Simulation summary

When a (101)-oriented surface of TaNb4Ge3 (space group I4/mcm, no. 140) is calculated with r²SCAN, the work function is 4.1 eV.
We ran r²SCAN on Ag2BeSnSe4 (space group I-42m, no. 121) and found that its EPC constant λ at a p-type doping level of 0.1 holes/atom (r2SCAN) is 0.32, its ω_log (r2SCAN, 0.1 holes/atom) is 9.8 meV, its anisotropic Tc at a doping of 0.1 holes per atom (r2SCAN) is 0.0 K and its r2SCAN Tc for p-type doping of 0.1 holes per atom is 0.0 K.
When SnSb2Te4 (space group R-3m, no. 166) is calculated with r²SCAN, the magnetic moment per atom is 0.0 μB/atom.
When a (213)-oriented surface of K2Ga3 (space group I4/mmm, no. 139) is calculated with r²SCAN, the E_surf is 0.4 J/m2.
When Ag2ZrTe3 (space group C2/m, no. 12) is calculated with r2SCAN+rVV10, the bulk modulus B0 is 41 GPa.
When Mg2Al2S5 (space group P-3m1) (temperature: 300, grain: 20) is calculated with Boltzmann equation in PET-MAD, on a structure that the potential relaxed and DFT didn't, the κC/(κP + κC) at 300 K (phonon BTE, ML potential) is 1.76 %, the proportion of heat-carrying phonon scattering due to 4-phonon interactions at 300 K (Peierls-Boltzmann equation, machine-learning force field) is 5.7 %, the Λ50 at 300 K (phonon BTE, MLIP) is 25.8 nm, the MLIP lattice thermal conductivity in the a direction at 300 K from the phonon BTE is 15.01 W/(m K), the MLIP-BTE κl ∥ b at 300 K is 15.01 W/(m K) and the phonon thermal conductivity along the c axis at 300 K from the BTE with an ML potential is 0.87 W/(m K).
We ran r²SCAN on NiRu3Al4 (space group Pmmm, no. 47) and found that its product λ⟨ω²⟩ of EPC constant and mean square phonon frequency is 167 meV² and its r2SCAN logarithmically averaged phonon energy ħω_log, with the spin-orbit coupling correction if any is 22.7 meV.
When a (0001)-oriented surface of Bi3InSe6 (space group R3m, no. 160) is calculated with r2SCAN+rVV10, the E_surf is 0.1 J/m2.
When InAsSe (space group Pbam, no. 55) (temperature: 300, grain: 20) is calculated with r2SCAN+rVV10, the largest principal value of the r2SCAN BTE lattice thermal conductivity tensor at 300 K is 10.64 W/(m K), the κL (avg., isotopically pure, 300 K, r2SCAN-BTE) is 4.32 W/(m K), the proportion of heat-carrying phonon scattering due to four-phonon interactions in an r2SCAN BTE calculation at 300 K is 10.9 %, the r2SCAN BTE mean free path Λ50 at 50% thermal conductivity accumulation at 300 K is 36.8 nm, the BTE-calculated LTC along the a axis at 300 K using r2SCAN is 0.76 W/(m K) and the κph(300 K) parallel to b from the Peierls–Boltzmann equation at the r²SCAN level is 1.40 W/(m K).
When Zr3NiO (space group Cmcm, no. 63) is calculated with r²SCAN, the ρ(300 K) for 8 nm × 8 nm wire (r2SCAN, SOC-corrected where applicable) is 60.5 μΩ cm, the electron Drude lifetime τD at T = 300 K from r2SCAN, with spin–orbit correction if any is 6.8 fs, the ρph(77 K) from Ziman's formula (r2SCAN, with any SOC correction) is 10.81 μΩ cm, the r²SCAN intraband plasma frequency with spin-orbit coupling correction, if any is 3.29 eV, the phonon-limited TCR at 300 K (r2SCAN, including any SOC correction) is 0.364 % per K and the ρ_max/ρ_min over directions (r2SCAN, SOC-corrected where applicable) is 1.72.
When a (001)-oriented surface of cuspidine-type Gd4Ga2O9 is calculated with r²SCAN, the E_surf is 1.1 J/m2.
We ran r²SCAN on a (310)-oriented surface of PtPb2 (space group I4/mcm, no. 140) and found that its work function is 4.0 eV.
We ran DD-RSH-CAM with spin-orbit coupling on Ba2S3 (space group P21/c, no. 14) and found that its calculated excess of the smallest direct bandgap over the fundamental bandgap at the DD-RSH-CAM level is 0.00 eV.
We ran r²SCAN on Mg3Si9B36C (space group R3m, no. 160) and found that its density is 2.51 g cm⁻³, its decomposition energy (negative if stable) is -2 meV/atom and its cohesive energy Ec is 5.80 eV atom⁻¹.
We ran HSE on SrLaTa2O3N3 (space group P1, no. 1) and found that its magnetic moment per atom is 0.0 μB/atom.
We ran GGA-PBEsol on HfSnO4 (space group Cmmm, no. 65) (temperature: 300) and found that its PBEsol phonon thermal conductivity in the c direction at 300 K from the Boltzmann transport equation is 40.95 W/(m K).
We ran r2SCAN+rVV10 on a (010)-oriented surface of YCu2Sb2 (space group Cmcm, no. 63) and found that its E_surf is 1.1 J/m2.
We ran AMSET without the carriers' screening of phonons (r2SCAN's bands fitted to HSE06's, with spin-orbit coupling) on RbLiTe (space group P4/nmm, no. 129) and found that its POP share of the total hole scattering rate at 600 K (pure crystal) is 98 %, its ratio of the maximum p-type power factor along the best axis to the worst-axis power factor at the same carrier concentration (AMSET, 600 K) is 19.1, its p-type PF_max (AMSET, best axis, 600 K) is 2.5 μW/(cm K²), its σ (p = 10¹⁹ cm⁻³, 600 K, AMSET) is 6 S/cm and its AMSET-calculated mobility at 600 K for a hole concentration of 10¹⁹ cm⁻³ is 4 cm²/Vs.
We ran r²SCAN on SrCu5Al7 (space group Imm2, no. 44) and found that its magnetic moment per atom is 0.0 μB/atom.
When Sr2AlGe3 (space group Pnma, no. 62) is calculated with r²SCAN, the atomic volume is 26 Å³/atom.
We ran PBE0 on WO2F (space group I4/mcm, no. 140) and found that its largest atomic magnetic moment is 0.41 μ_B and its μ0M is 0.00 T.
When Zn3MnSe4 (space group P-43m, no. 215) is calculated with r2SCAN+rVV10, the shear modulus G is 24 GPa and the Young's modulus is 65 GPa.
We ran r2SCAN+rVV10 on Pt5Ag7 (space group P-3m1, no. 164) and found that its atomic volume is 16 Å³/atom.
When MnFe3O5 (space group Cmcm, no. 63) is calculated with r2SCAN+U with the gap of HSE06, with independent particles, the thin-film extinction coefficient (k) at λ = 365 nm is 0.58 and the n (film, λ = 365 nm) is 2.79.